Calculated properties

[transition-state theory on optB88-vdW//r2SCAN+rVV10] bare tungsten(110), reaction Hf(NMe2)4 → C8H23HfN4* + H* (by C-H scission; Hf(NMe2)4 = tetrakis(dimethylamido)hafnium) at a full inhibitor layer of pentanenitrile (bound by BuCN → C5H8N* + ½ H2; 2.7 per nm²), surface cell area 1.48 nm², p = 10 Pa (remark: not checked against measurements; a product has no bond to the surface, and might desorb; assumes that the H is carried off; with estimated vibrations): log10(r_net / s⁻¹) per site at 150 °C, competing reactions neglected = -6.2, log10(r_net / s⁻¹) per site at 250 °C, competing reactions neglected = -6.3, log10(r_net / s⁻¹) per site at 350 °C, competing reactions neglected = -6.3
[transition-state theory on HSE06-D3(BJ)//r2SCAN+rVV10] amorphous HfO2 surface bearing 6.7 OH groups per nm², reaction HfCl4 → HfCl3* + Cl* at a full inhibitor layer of phenylphosphonic acid (bound by PhPO3H2 + OH* → PC6H5O3* + H* + H2O; 3.3 per nm²), less one molecule per cell,, surface cell area 1.19 nm², p = 10 Pa (remark: not checked against measurements; one patch of a glass that a learned potential made; with estimated vibrations): lg(k/s⁻¹) for the reaction starting from the adsorbed state, 250 °C = 3.6
[transition-state theory on rev-vdW-DF2//r2SCAN+rVV10] pristine TiN(100), tricarbonyl(cycloheptatriene)molybdenum adsorbed on a full inhibitor layer of 3-hexyne (bound by hexyne → C6H9* + ½ H2; 2.8 per nm²), surface cell area 1.78 nm², p = 10 Pa (remark: not checked against measurements; with estimated vibrations): log10 of the equilibrium fractional coverage of the molecular (non-dissociated) precursor state at 250 °C, ignoring its reactions = -10.4
[rev-vdW-DF2//r2SCAN+rVV10] dried amorphous SiO2 with 1.4 × 10¹⁴ free OH/cm² and strained, exposed surface Si, reaction [C4H9S]* + Ru(EtCp)2 → EtCp* + [C4H9S]Ru(EtCp) (Ru(EtCp)2 = bis(ethylcyclopentadienyl)ruthenium) at a full inhibitor layer of butanethiol (bound by BuSH → C4H9S* + H*; 0.7 per nm²), supercell area of 1.45 nm² (remark: not checked against measurements; one patch of a glass that a learned potential made; the slab has a lower form): energy of the adsorbed products relative to the separated reactants = 0.77 eV, energy of the separated products relative to the separated reactants = 2.14 eV